First-principles data

Within r2SCAN+rVV10, La<sub>6</sub>AsTe<sub>3</sub>S<sub>2</sub> (C2/m) is found to have a spectral width of the indefinite-permittivity range of 0.22 eV and an absorptive part ε<sub>2</sub> of the interband dielectric function averaged from 800 to 2500 nm of 23.

Y4GaPS2 (P2/m, No. 10) was studied in DFT (r2SCAN), where its elastic stiffness C46 equals 20.2 GPa.